{"formula": "In₃PAsSb", "sg": "Pm, monoclinic", "xc": "vdW-DF-C09", "calculated bandgap energy [eV]": 0.00}
{"formula": "Pb₂Mg₄SSe₅", "sg": "P3m1, trigonal", "case": "keeping the Pb₂Cd₄SSe₅ lattice", "xc": "B3PW91", "calculated bandgap energy [eV]": 2.10}